Computed values

Compound; Symmetry; Case; Functional; Result
TaMoCo6; P-6m2, hexagonal; -2.25% biaxial strain parallel to (0001); GGA-PBEsol; perpendicular strain ε_⊥ along the (0001) normal 1.409 %
Pb7GeO8; Cm, monoclinic; lattice parameters set to Sn7GeO8 values; rev-vdW-DF2; conduction-band effective mass 0.47 m₀